First-principles data

| Formula | Space group | Functional | Theoretical band gap with spin-orbit coupling [eV] |
|---|---|---|---|
| gold indium antimonide (Au3In2Sb) | Immm | HSE06 | 0.00 |
| MgCuAuGa | F-43m | r2SCAN | 0.00 |
| Ag3Te2S | Cmcm | HSE06 | 0.00 |
| intermetallic V5FeIr4 | P4/mmm | r2SCAN | 0.00 |
| Y8SnGe3Te4 | R-3m | HSE06 | 0.00 |
| intermetallic La3NiBi | Pnma | r2SCAN+rVV10 | 0.00 |
| intermetallic MgPt6Ga8 | R-3 | r2SCAN | 0.00 |
| LaIrPtAl5 | Imm2 | r2SCAN | 0.00 |